Simulation summary

compound & symmetry & system & functional & result & experimental value \\
\hline
MnCoNi6 & P4/mmm & biaxially strained by +1.6% in the (001) plane & optB88-vdW & total DOS at the Fermi energy 1.240 states/eV per atom; DOS spin polarization near E_F -61.67 %; largest single-site spin moment (m_max) 3.275 Bohr magnetons & - \\
Sn2CGe & R3m & - & GGA-PBEsol & total DOS at the Fermi energy 0.181 states/eV per atom; average band velocity magnitude at E_F 6.063 10⁵ m/s & - \\
bismuth vanadium tetraoxide (BiVO4) & P-4m2 & at p = 5 GPa & WC & total DOS at the Fermi energy 0.389 states/eV per atom & - \\
RuSi2 & Fm-3m & - & optB88-vdW & total DOS at the Fermi energy 0.872 states/eV per atom; average band velocity magnitude at E_F 5.076 10⁵ m/s & - \\
CoTe & P63/mmc & - & GGA-PBEsol & total DOS at the Fermi energy 0.727 states/eV per atom; average band velocity magnitude at E_F 3.888 10⁵ m/s & - \\
NaCl-type gallium monotelluride & - & - & PBE+D3(BJ) & total DOS at the Fermi energy 0.376 states/eV per atom; average band velocity magnitude at E_F 12.05 10⁵ m/s; relative energy vs. the P63mc polymorph 53.03 meV/atom & - \\
TaZn2 & Fd-3m & -0.5% uniaxial strain parallel to [111] & r2SCAN+SOC & total DOS at the Fermi energy 0.384 states/eV per atom; strain energy E_s 0.295 meV/atom; uniaxial stress (tension positive) -1.327 GPa & - \\
L12 Ni3Fe & Pm-3m & - & r²SCAN & total DOS at the Fermi energy 0.625 states/eV per atom; average band velocity magnitude at E_F 3.882 10⁵ m/s; DOS spin polarization near E_F -58.55 %; largest single-site spin moment (m_max) 3.186 Bohr magnetons & ordered moment 3.1 μB (single crystal, for Fe, 300 K, atomically ordered, neutron scattering) \\
L12 TaCo3 & Pm-3m & at 5 GPa & RPBE & total DOS at the Fermi energy 0.781 states/eV per atom; average band velocity magnitude at E_F 2.979 10⁵ m/s & - \\
Pd4C & Pm-3m & - & LDA (VWN) & total DOS at the Fermi energy 0.832 states/eV per atom & - \\
CuCoPtNi & Pmmm & +1.5% biaxial strain in the (100) plane & GGA-PBEsol & total DOS at the Fermi energy 1.350 states/eV per atom; average band velocity magnitude at E_F 2.499 10⁵ m/s; DOS spin polarization near E_F -68.18 %; largest single-site spin moment (m_max) 1.794 Bohr magnetons & - \\
Sc2Cd2CP2 & P-6m2 & - & rVV10 & total DOS at the Fermi energy 0.094 states/eV per atom & - \\